Calculated properties

Calculations on a surface Zn atom (bonded to 2 O and F, and to Cl of the adsorbate; 1.2 Å below the adsorbate-free surface's top heavy atom) beside reacted SiMe3Cl (split into C3H9Si (on F) and Cl (on Zn)) on fluorinated wurtzite ZnO(10-10) with 11.9 F per nm² (coverage 0.75 per nm²) with r2SCAN ΔSCF on r2SCAN+rVV10 geometries (remark: its lab check passed, but had no case like this; the surface is metastable, as it has a lower form; other products may be lower) yield a Zn 2p3/2 chemical shift referenced to the substrate's own Zn 2p3/2 line of 0.26 eV, a Zn 2p3/2 XPS shift due to initial-state effects, measured from the substrate's own peak of -0.18 eV and a Zn 2p3/2 XPS shift due to final-state effects, measured from the substrate's own peak of 0.44 eV.